Computed values

1. Fe3 Ir2 (C2/m, #12): r²SCAN bulk modulus 223 GPa